According to HSE06, BaMg$_4$GeSi$_2$ (space group P4/mmm, tetragonal) has a theoretical energy gap of 0.00 eV.

At the PET-OMAD-S (machine-learned potential) level, SrAl2As2 (space group P63/mmc) shows a bulk elastic modulus of 56 GPa.